Calculated properties

Si3N4 on the polar faces of GaN, N atom (bonded to 4 Si at 1.82 to 2.02 Å; 4.6 Å from the defect's centre; 5.5 Å into the amorphous Si3N4 from the interface at the N face (000-1) of GaN) at an N vacancy (charge +3; 5.1 Å into the amorphous Si3N4 from the interface at the Ga face (0001) of GaN) in a stack / HSE06 ΔSCF (remark: atoms' shifts narrowly missed their lab check; one small model of the interface; includes a wider rearrangement of the stack; a lower structure may be missing; includes this model's interface dipole) / N 1s XPS chemical shift relative to the average binding energy inside defect-free GaN 2.12 eV
α-cristobalite SiO2(101) with 4.9 single silanols per nm², N atom (in CH6AlN2; bonded to H, N and Al; accepting an H bond from O) of the adsorbed product of the step O-AlMe2* + N2H4 → O-AlMe(NHNH2)* + CH4 (earlier: AlMe3 monomer binds at O-H and loses Me as CH4), coverage 0.61 per nm² / HSE06 ΔSCF on r2SCAN+rVV10 geometries (remark: not checked against measurements; the product may have lower forms) / N 1s XPS chemical shift referenced to the N atom bonded to N and 2 H in the free N2H4 molecule -0.88 eV
pristine monoclinic HfO2(001), N atom (in C2H6N; bonded to 2 C, and to Hf of the surface) of reacted SiH(NMe2)3 (split into C4H13N2Si (on Hf and O) and C2H6N (on Hf)), surface concentration Γ = 0.95 nm⁻² / PBEsol ΔSCF on r2SCAN+rVV10 geometries (remark: not checked against measurements; the surface is metastable, as it has a lower form; other products may be lower) / N 1s BE shift relative to N coordinated to 2 C and one Si in tris(dimethylamino)silane (TDMAS) vapor -0.75 eV